Comparing methods with experiment: longitudinal speed of sound

cubic CsPbCl3 (Pm-3m). Calculations give 2.979 km/s with MACE-MPA-0 (machine-learned potential), 3.002 km/s with PET-OMAD-S+D3(BJ) (machine-learned potential), 3.177 km/s with SCAN, 3.081 km/s with PBE+D3(BJ), 3.101 km/s with r2SCAN meta-GGA, 2.963 km/s with DFT (PBE), 3.156 km/s with DFT-LDA and 3.04 km/s with DFT (PBEsol). Measurements give 2.594 km/s (cubic perovskite, single crystal, 323 K, isotropic Hill average from single-crystal elastic constants, ultrasonic pulse).

CaF2 (Fm-3m). Calculations give 6.64 km/s with vdW-DF3-opt2, 6.648 km/s with DFT (PBEsol), 6.79 km/s with r2SCAN meta-GGA, 6.55 km/s with vdW-DF-cx, 6.242 km/s with SevenNet-0 (machine-learned potential), 6.23 km/s with BEEF-vdW, 6.934 km/s with DFT-LDA and 6.446 km/s with DFT (PBE). Measurements give 6.68 km/s (fluorite, isotropic polycrystal average).

Mo (Im-3m). Calculations give 6.579 km/s with DFT (PBEsol), 6.57 km/s with vdW-DF-cx, 6.591 km/s with r2SCAN meta-GGA, 6.616 km/s with DFT-LDA, 6.788 km/s with HSE06 hybrid DFT, 6.66 km/s with revPBE+D3, 6.538 km/s with WC and 6.399 km/s with PW91. In the lab it is 6485 m/s, or 6.485 km/s (bcc, polycrystal).

wurtzite CdSe (P63mc). Calculations give 3.56 km/s with PET-MAD-S 1.6 (machine-learned potential), 3.544 km/s with PET-OMAD-S+D3(BJ) (machine-learned potential), 3.622 km/s with PBEsol+D3, 3.633 km/s with HSE06 hybrid DFT, 3.687 km/s with DFT-LDA, 3.473 km/s with rev-vdW-DF2, 3.432 km/s with SevenNet-l3i5+D3(BJ) (machine-learned potential) and 3.612 km/s with r2SCAN meta-GGA. Experiment gives 3.63 km/s.